With PBEsol, we obtain for c-Si a longitudinal acoustic velocity (polycrystalline average) of 8.701 km/s, a polycrystalline transverse sound velocity of 5.149 km/s and a Debye temperature from elastic constants of 624.8 K. Experimentally, Si (Fd-3m) has a longitudinal speed of sound of 8.929 km/s (298 K, quasi-isotropic), a transverse speed of sound of 5.39 km/s (single crystal) and a Debye temperature of 658 K (diamond, below 4 K).
Calculations on cubic CdS (F4̄3m, No. 216) with PBE yield a longitudinal acoustic velocity (polycrystalline average) of 4.324 km/s, a polycrystalline transverse sound velocity of 1.984 km/s and a Debye temperature from elastic constants of 225.6 K. Measurements on CdS (hexagonal, P63mc) find a Debye temperature of 215 K. Measurements on CdS (hexagonal, point group 6mm, P63mc) find a transverse speed of sound of 1800 m/s (single crystal, shear mode). Measurements on CdS (wurtzite, P63mc) find a longitudinal speed of sound of 4.24 km/s.
Calculations on trigonal IrRh₂Al₃ (P3̄m1, No. 164) with PBE yield a longitudinal acoustic velocity (polycrystalline average) of 5.899 km/s, a polycrystalline transverse sound velocity of 3.182 km/s and a Debye temperature from elastic constants of 443.1 K.
With PBEsol, we obtain for monoclinic SnGe₂N₄ (P2₁/m, No. 11) a longitudinal acoustic velocity (polycrystalline average) of 6.491 km/s, a polycrystalline transverse sound velocity of 3.140 km/s and a Debye temperature from elastic constants of 438.7 K.
Calculations on trigonal AlIn₂Ga₉N₁₂ (P31m, No. 157) with GFN1-xTB (tight binding) yield a longitudinal acoustic velocity (polycrystalline average) of 5.375 km/s, a polycrystalline transverse sound velocity of 2.913 km/s and a Debye temperature from elastic constants of 406.2 K.
With PET-OMat-S (machine-learned potential), we obtain for monoclinic In₂GaAsP₂ (Cc, No. 9) a longitudinal acoustic velocity (polycrystalline average) of 4.662 km/s, a polycrystalline transverse sound velocity of 2.661 km/s and a Debye temperature from elastic constants of 299.5 K.
Calculations on LiBeIrCu (F-43m) with SevenNet-l3i5 (machine-learned potential) yield a longitudinal acoustic velocity (polycrystalline average) of 5.130 km/s, a polycrystalline transverse sound velocity of 2.364 km/s and a Debye temperature from elastic constants of 356.5 K.